{"compound": "tetragonal AgGaS2(101) on top of cubic AlSb(110)", "method": "r²SCAN+rVV10", "ideal work of separation (W_sep) [J m⁻²]": 0.876, "minimum distance across the interface d_min [angstrom]": 2.29, "interface dipole (ID) [eV]": 0.166}
{"compound": "trigonal Ni2In3(01-11) on top of cubic BeSe(110)", "method": "r²SCAN+rVV10", "remark": "this method failed a lab check: work of separation", "ideal work of separation (W_sep) [J m⁻²]": 0.425}
{"compound": "P4/nmm ZrS(001) on Fm-3m Cu(110), fit 4", "method": "r²SCAN+rVV10", "ideal work of separation (W_sep) [J m⁻²]": 1.48, "minimum distance across the interface d_min [angstrom]": 2.22, "contact potential difference V_CPD [eV]": -1.13}
{"compound": "rhombohedral GeTe(11-20) on top of orthorhombic Sc2S3(001)", "method": "r²SCAN+rVV10", "ideal work of separation (W_sep) [J m⁻²]": 0.422, "minimum distance across the interface d_min [angstrom]": 2.46, "interface dipole (ID) [eV]": 0.0912}
{"compound": "cubic HoTe(100) on top of orthorhombic TaB(010)", "method": "r²SCAN+rVV10", "ideal work of separation (W_sep) [J m⁻²]": 2.40, "minimum distance across the interface d_min [angstrom]": 2.75, "contact potential difference V_CPD [eV]": -1.13}
{"compound": "tetragonal NbRu(110) on top of orthorhombic Pb2OClF(010)", "method": "r²SCAN+rVV10", "remark": "this method failed a lab check: work of separation", "ideal work of separation (W_sep) [J m⁻²]": 0.957}
{"compound": "cubic Al(111) on top of rhombohedral RbDyS2(10-14)", "method": "r²SCAN+rVV10", "remark": "this method failed a lab check: work of separation", "ideal work of separation (W_sep) [J m⁻²]": 0.574}
{"compound": "Pa-3 RuTe2(100) on Fm-3m CaSe(100)", "method": "r²SCAN+rVV10", "ideal work of separation (W_sep) [J m⁻²]": 0.355, "minimum distance across the interface d_min [angstrom]": 3.33, "interface dipole (ID) [eV]": 0.358}
{"compound": "R-3m Bi(01-15) on P4mm PbTiO3(100)", "method": "r²SCAN+rVV10", "remark": "this method failed a lab check: work of separation", "ideal work of separation (W_sep) [J m⁻²]": 0.389}
{"compound": "I41/amd Sn(101) on Pbcn Mo2C(010)", "method": "r²SCAN+rVV10", "ideal work of separation (W_sep) [J m⁻²]": 2.82, "minimum distance across the interface d_min [angstrom]": 2.27, "contact potential difference V_CPD [eV]": -0.350}
{"compound": "trigonal CaMg2N2(0001) on top of cubic HfO2(111)", "method": "r²SCAN+rVV10", "ideal work of separation (W_sep) [J m⁻²]": 1.71, "minimum distance across the interface d_min [angstrom]": 1.97, "interface dipole (ID) [eV]": -0.976}
{"compound": "Fm-3m CaF2(111) on P63/mmc BN(0001)", "method": "r²SCAN+rVV10", "ideal work of separation (W_sep) [J m⁻²]": 0.279, "minimum distance across the interface d_min [angstrom]": 2.92, "interface dipole (ID) [eV]": 0.312}